First-principles data

According to r2SCAN, ordered Ta1.5Nb0.5Co (#42) has an elastic constant C44 of 79.7 GPa, an elastic constant C55 of 78.0 GPa and an elastic constant C66 of 81.5 GPa.